Computed values

LDA gives a single layer of Ga2Te3 adopting an α-In2Se3-type lattice (in a form with sixfold metals and the middle anion off-centre, on its own relaxed lattice) (remark: not checked against measurements; rough, as the gap is nearly or fully closed; the gap closes away from the polar form, so it's sensitive to the k-mesh; the polar form is unstable) a ΔE relative to the polar phase of 76.17 meV per 5-atom cell.
HSE06-D3(BJ)//r2SCAN+rVV10 with a ωB97M-V cluster correction predicts that the etch step (*O)2SiF2 + HCl(g) + NH3(g) → (*O)SiClF2 + *OH + NH3(g) (HCl breaking the Si-O back bond, with NH3 as the proton's relay) on OH-terminated α-quartz SiO2(0001) (geminal silanols, 9.7 OH/nm²) (simulation cell of 1.44 nm²) (remark: r2SCAN+rVV10 missed its lab check on barriers; a higher saddle may lie on the way; the saddle covers only a later part of the step; the saddle covers only part of the step) has a reverse activation energy relative to the adsorbed products of 0.20 eV.
r2SCAN+rVV10 + harmonic transition-state theory on rescaled rev-vdW-DF2 geometries and vibrations predicts that N diffusion into the Ru(10-11) surface (initial state: most stable subsurface site down to 2.15 Å, final state: most stable site 2.15–4.3 Å deep, moving atom: the most weakly adsorbed of 7 N per cell (10.6 nm⁻²), others remain adsorbed) (remark: not checked against measurements) has a log₁₀(k/s⁻¹) at 200 °C of -2.2, a log₁₀(k/s⁻¹) at 300 °C of 0.5 and a log₁₀(k/s⁻¹) at 400 °C of 2.4.
HSE06 gives a substitutional sulfur impurity at the oxygen site neighboring a substitutional niobium impurity at the hafnium site in baddeleyite-type hafnium(IV) oxide (minimum-energy configuration at every charge state) (remark: the supercell may bias an open shell's anisotropy; not checked against measurements) a formation energy relative to the unstrained crystal at -1.5% hydrostatic volume strain, defect charge 0 of 42 meV, a formation energy relative to the unstrained crystal at +1.5% hydrostatic volume strain, defect charge 0 of -69 meV, a formation energy at -2% (001) biaxial strain relative to the unstrained crystal, q = 0 of 509 meV, a formation energy at +2% (001) biaxial strain relative to the unstrained crystal, q = 0 of -479 meV, a ΔEf (q = 0) at -1% strain under uniaxial stress along [100] of 11 meV and a ΔEf (q = 0) at +1% strain under uniaxial stress along [100] of -19 meV.